LAK on r²SCAN geometries gives an O atom (bonded to 1 Ga and 2 Zn; 3.27 Å from the defect) at interstitial H (charge +1; as a hydroxyl; nearest metals Zn at 2.5 Å, In at 2.6 Å, Ga at 2.6 Å, Zn at 2.6 Å and Zn at 2.8 Å) in amorphous InGaZnO$_4$ with a low mass density of 4.75 g cm⁻³ (remark: such values missed their lab check; a learned potential made the glass; includes a lasting rearrangement of the glass) a ¹⁷O quadrupolar coupling constant C_Q of 4.63 MHz.